formula  case  functional  remark  log10(θ) at adsorption-desorption equilibrium for the intact molecule, 250 °C, reactions ignored
methylated a-SiO$_2$ representing SiOCH, with surface densities of 2.8 nm⁻² for Si-CH$_3$ and 1.4 nm⁻² for OH  bis(ethylcyclopentadienyl)ruthenium adsorbed on a full inhibitor layer of butanoic acid (bound by nPrCOOH + OH* → C4H7O2* + H2O; 0.7 per nm²), 1.45 nm² supercell, gas pressure 10 Pa  transition-state theory on optB88-vdW//r2SCAN+rVV10  not checked against measurements; one patch of a glass that a learned potential made; the slab may have a lower form; with estimated vibrations  -6.4